First-principles data

| Compound | Symmetry | Case | Functional | Remark | Result |
|---|---|---|---|---|---|
| Al2Os(001) | I4/mmm | 8.3 Å thin film | HSE06 | doubtful | WF 2.88 eV |
| Ag3F12Sb | P-1 | neutral Ag vacancy defect (2-fold site), supercell of 32 atoms | r2SCAN+D3(BJ) | - | total spin moment per cell 1 μB; largest atomic spin magnetic moment 0.573 μB |
| GaInSb2 | C222 | substitutional Si on the In site, site fraction 1/8 | PBEsol | - | energy of substitution 0.75 eV |
| AuN3Ti4 | P63/mmc | substitutional Cl on the N site (site 1 of 2), 16.7% Cl doping | LDA | - | density of states within about 0.4 eV of the Fermi energy 0.565 states/eV per atom |
| PdRh2Sc4Zn | R-3m | neutral Zn vacancy defect, supercell of 32 atoms | PBEsol | - | density of states within about 0.4 eV of the Fermi energy 0.613 states/eV per atom |
| NiCl2 | P63mc | sheet, 1 layer | HISS | doubtful | electron effective mass m* 1.35 mₑ |
| CHf2N3Nb2 | P4/mmm | - | PBEsol | - | density of states within about 0.4 eV of the Fermi energy 0.401 states/eV per atom |
| O6PoPtSr | P312 | neutral O vacancy defect, 27-atom supercell, referenced to the pure elements | r2SCAN | - | E_f 2.25 eV |